orthorhombic YNbCoAu (Amm2) was studied in r²SCAN, where its DOS within ~0.2 eV of E_F equals 0.464 states/eV per atom and its Fermi-surface average of v_F equals 3.835 10⁵ m/s. Within GGA-PBEsol, orthorhombic Li4SnSiSb4 (Amm2) is found to have a DOS within ~0.2 eV of E_F of 0.275 states/eV per atom. Within GGA-PBE, trigonal Al2Cu (P-3m1) (-1.2% isotropic strain within the (0001) plane) is found to have a DOS within ~0.2 eV of E_F of 0.225 states/eV per atom, a Fermi-surface average of v_F of 10.82 10⁵ m/s and a mean in-plane stress (negative in compression) of -2.378 GPa. CrB-type tungsten monoboride was studied in PW91, where its DOS within ~0.2 eV of E_F equals 0.401 states/eV per atom and its Fermi-surface average of v_F equals 6.621 10⁵ m/s.